Simulation summary

Q: What does DD-RSH-CAM give for ordered Rb$_{2}$Se$_{0.5}$Te$_{0.5}$ (R$\bar{3}$m) (under biaxial strain of -1.2% in the (11$\bar{2}$0) plane)?
A: The theoretical bandgap energy is 3.8 eV.

Q: What does LAK give for Y$_{4}$CNS$_{2}$ (P2/m)?
A: The formation energy is -1.8 eV atom⁻¹.

Q: What does DFT-PBEsol give for GeHf$_{3}$O$_{8}$ (P2/m)?
A: The θ$_{D}$ from the mean sound velocity is 517.0 K.

Task: estimate the vdW-DF2 result for ordered ZnSe$_{0.5}$Te$_{0.5}$ (P4/mmm).
Answer: near-Fermi-level density of states (DOS, window half-width ≈ 0.2 eV) 0.533 states/eV per atom, average band velocity magnitude at E$_{F}$ 4.090 10⁵ m/s, G$_{VRH}$ 24.06 GPa, E$_{VRH}$ 62.44 GPa, elastic tensor component C$_{11}$ 80.70 GPa and elastic tensor component C$_{12}$ 36.63 GPa

Q: What does DFT-PBEsol give for BiSrPO$_{6}$ (P312) (remark: doubtful)?
A: The orientationally averaged effective hole mass (harmonic average) is 4.222 m₀.

Task: estimate the rVV10 result for N2S3O2 (C2/c).
Answer: V/N 17 Å3/atom

Q: What does DFT-PBEsol give for PdCr$_{4}$ (Fmmm)?
A: The wavenumber of the lowest-lying optical phonon at the Brillouin zone centre (negative if imaginary) is -98.16 1/cm.

Q: What does DFT-PBEsol give for Ta$_{4}$W$_{5}$ (C2/m) (lattice parameters set to W$_{5}$Mo$_{4}$ values)?
A: The wavenumber of the lowest-lying optical phonon at the Brillouin zone centre (negative if imaginary) is 92.36 1/cm.

Task: estimate the DFT-PBEsol result for ZnCu$_{2}$Ni (P4/mmm).
Answer: formation energy -0.1 eV atom⁻¹

Task: estimate the DFT (LDA) result for GaInNa$_{2}$Te$_{4}$ (I$\bar{4}$2m).
Answer: theoretical bandgap energy 0.4 eV

Q: What does HISS give for TiNbRu4Rh2Al4 (C2/m)?
A: The theoretical bandgap energy is 0.0 eV.

Q: What does DFT-r2SCAN give for AlW$_{2}$ (I4/mmm) (lattice parameters set to V$_{2}$Al values) (remark: without LO-TO splitting)?
A: The maximum zone-center phonon frequency (no LO-TO splitting) is 390 1/cm.

Task: estimate the DFT-r2SCAN result for Cd$_{3}$Zn$_{2}$SSe$_{4}$ (Imm2) (under biaxial strain of +1.5% in the (001) plane) (remark: without LO-TO splitting).
Answer: maximum zone-center phonon frequency (no LO-TO splitting) 281 1/cm

Task: estimate the DFT-r2SCAN result for Ag$_{6}$SrF$_{8}$ (R$\bar{3}$) (uniaxially strained by +3% along [1$\bar{1}$00], zero transverse strain) (remark: without LO-TO splitting).
Answer: maximum zone-center phonon frequency (no LO-TO splitting) 347 1/cm

Q: What does DFT-PBEsol give for LiAlS$_{2}$ (lithium aluminum disulfide) (R$\bar{3}$m) (remark: doubtful: the cell is unstable against strain in DFT)?
A: The elastic tensor component C$_{11}$ is 112.5 GPa, the elastic tensor component C$_{12}$ is 30.31 GPa, the elastic tensor component C$_{13}$ is 19.69 GPa, the elastic tensor component C$_{33}$ is 186.9 GPa and the elastic tensor component C$_{44}$ is -17.44 GPa.

Q: What does DFT-r2SCAN give for SnNi$_{2}$O$_{4}$ (Fd$\bar{3}$m) (remark: not the ground state)?
A: The m$_{e}$* is 0.33 m₀.

Task: estimate the DFT-HSE06 result for Li$_{2}$CsAsBr$_{6}$ (R$\bar{3}$).
Answer: theoretical minimum vertical band gap 3.994 eV

Q: What does DFT-HSE06 give for LaZrZn2Sb2 (P-3m1)?
A: The near-Fermi-level density of states (DOS, window half-width ≈ 0.2 eV) is 0.547 states/eV per atom.

Q: What does DFT-r2SCAN give for Sn$_{2}$CdPbSe$_{4}$ (P2/m) (under biaxial strain of -0.8% in the (001) plane)?
A: The longest Cd bond length in the first coordination shell is 2.917 Å and the strain component in the direction normal to (001) is 0.851 %.

Task: estimate the DFT-r2SCAN result for Mg$_{2}$TiO$_{4}$ (magnesium orthotitanate) (C2/m).
Answer: theoretical bandgap energy 3.1 eV

Task: estimate the DFT-r2SCAN result for InCr$_{2}$B$_{2}$ (Cmmm) (uniaxially strained by +4.5% along [010], zero transverse strain).
Answer: near-Fermi-level density of states (DOS, window half-width ≈ 0.2 eV) 0.719 states/eV per atom, strain energy E$_{s}$ 14.40 meV atom⁻¹ and tension-positive uniaxial stress 8.935 GPa

Q: What does PET-MAD-S 1.6 (machine-learned potential) give for ZnAg$_{2}$SiO$_{4}$ (Pc) (uniaxially strained by +1% along [001], zero transverse strain)?
A: The wavenumber of the lowest-lying optical phonon at the Brillouin zone centre (negative if imaginary) is 41.83 1/cm.

Task: estimate the DFT-r2SCAN result for Sc4S3O4 (Amm2).
Answer: V/N 14 Å3/atom

Q: What does DFT-HSE06 give for SnCuAs$_{2}$ (I$\bar{4}$2d)?
A: The theoretical bandgap energy is 0.0 eV.

Q: What does DFT-HSE06 give for Pt$_{2}$W (Immm) (-1.5% uniaxial deformation along [100]) (remark: without LO-TO splitting)?
A: The maximum zone-center phonon frequency (no LO-TO splitting) is 194 1/cm.

Q: What does DFT-PBEsol give for Ti4Zn (I4/mmm)?
A: The elastic tensor component C$_{33}$ is 154.3 GPa, the elastic tensor component C$_{44}$ is 64.87 GPa, the Drude plasma energy ħω_p averaged over directions is 3.773 eV, the intraband plasma energy for polarisation parallel to the basal plane is 4.103 eV, the ω$_{p}$ ∥ c is 3.008 eV and the orientationally averaged ρλ figure of merit is 10.18 10⁻¹⁶ Ω m².

Task: estimate the BEEF-vdW result for AuKCs$_{3}$Cl$_{3}$ (P4/mmm).
Answer: formation energy -1.7 eV atom⁻¹

Q: What does rev-vdW-DF2 give for Zn$_{2}$Pt$_{2}$IrNiTa$_{2}$ (C222) (under biaxial strain of +0.8% in the (001) plane)?
A: The near-Fermi-level density of states (DOS, window half-width ≈ 0.2 eV) is 0.625 states/eV per atom.

Q: What does MACE-MPA-0 (machine-learned potential) give for AgLiZr (P4/nmm) (remark: without LO-TO splitting)?
A: The maximum zone-center phonon frequency (no LO-TO splitting) is 326 1/cm.

Q: What does DFT-r2SCAN give for SnAl$_{5}$ (Cmmm)?
A: The electron-phonon coupling parameter is 0.648 and the average distance an electron travels between collisions at room temperature is 12.19 nm.

Q: What does G0W0+BSE give for Zn$_{2}$CdMg$_{5}$O$_{8}$ (P4/mmm) (2.5 GPa)?
A: The RI at 589 nm (incl. excitons) is 1.938.

Task: estimate the OFR2 result for InAg$_{4}$Au (P3m1).
Answer: formation energy 0.0 eV atom⁻¹